With HISS, we obtain for a silicon dangling bond back-bonded to three carbon atoms near the interface of SiO2 with the (11-20) face of 4H-SiC (0.8 Å into the 4H-SiC from interface 2, total charge -1, reaction: Si-H → H in one of that atom's back bonds) (remark: one path at one site in one model; the same calculation in HSE06 missed its lab check) an energy of the transition state relative to the neutral passivated site alone and an electron at the conduction edge of 4H-SiC of 3.85 eV and an energy of the final state relative to the neutral passivated site alone and an electron at the conduction edge of 4H-SiC of 3.59 eV.